{"compound": "C at the asymmetric 52.2° grain boundary (3 -4 0)/(2 -11 10) (Σ75) in CsCl-type RuAl", "system": "lowest arrangement found, 1.5 solute atoms per nm²", "method": "PBEsol", "remark": "not checked against measurements", "segregation energy averaged over the solute atoms (from the most favourable site in bulk RuAl, negative for binding) [eV]": -1.45}